{"formula": "cubic perovskite lithium barium fluoride", "xc": "r2SCAN", "formation energy [eV per atom]": -3.8}